Computed values

Y₅N(112̄0) surface [R3̄m, No. 166], 5.2-Å-thick slab by v2-sregTM → average DOS within approximately ±0.2 eV of the Fermi level 1.802 states/eV per atom